Simulation summary

We ran r²SCAN on LaScSn₆ intermetallic (P4/mmm) and found that its reflectance (450 nm) is 68 %, its reflectance (550 nm) is 72 %, its reflectance (633 nm) is 73 % and its reflectance (650 nm) is 73 %.

We ran r2SCAN+rVV10 on the cesium neptunium chloride Cs₃NpCl₆ (C2/m) and found that its energy above hull is 47 meV/atom, its cohesive energy is 3.92 eV/atom, its density is 3.66 g/cm³ and its formation energy with spin-orbit coupling is -2.380 eV/atom.